Simulation summary

compound	symmetry	theory	remark	energy of formation [eV/atom]
RuLaSbO6	P312	DFT (r2SCAN)	-	-2.1
GaCdCuS3	Cm	DFT-LDA	doubtful: it includes the strain energy of another functional's geometry	-0.7
Hf3TaNi2	Fmm2	DFT (PBEsol)	-	-0.3
SrNiCu2Ga4	R-3m	hybrid DFT (HSE06)	doubtful: it includes the strain energy of another functional's geometry	-0.3